Simulation summary

* GeSe (Cmcm): rev-vdW-DF2 computed bandgap energy 0.36 eV [experiment: GeSe (orthorhombic, Pnma): band gap = 1.1 eV (indirect)]
* sinoite (Si<sub>2</sub>N<sub>2</sub>O), -1.6% biaxial strain in the (001) plane: HSE06 computed bandgap energy 6.79 eV